According to r²SCAN+rVV10, the reaction HfCp2Me2 → Hf(C5H5)2Me* + Me* (HfCp2Me2 = bis(cyclopentadienyl)dimethylhafnium) at a full inhibitor layer of 3-hexyne (bound by hexyne → C6H9* + ½ H2; 3.4 per nm²) on W(110) (clean surface) (surface cell area 1.48 nm²) has an interatomic distance between the reacting hafnium and carbon atoms at the transition state of 3.36 angstrom and an interatomic distance between the reacting carbon and tungsten atoms at the transition state of 3.18 angstrom.
According to r²SCAN+rVV10, the reaction Hf(MeCp)2Me(OMe) → Hf(MeCp)2(OMe)* + Me* (Hf(MeCp)2Me(OMe) = methoxo(methyl)bis(methylcyclopentadienyl)hafnium) at a full inhibitor layer of bis(dimethylamino)dimethylsilane (bound by SiMe2(NMe2)2 → SiC6H17N2* + ½ H2; 1.9 per nm²) on bare Ru(0001) (1.57 nm² cell) (remark: an unconfirmed saddle; the inhibitors move aside, over an unknown barrier) has an interatomic distance between the reacting hafnium and carbon atoms at the transition state of 3.31 angstrom and an interatomic distance between the reacting carbon and ruthenium atoms at the transition state of 2.23 angstrom.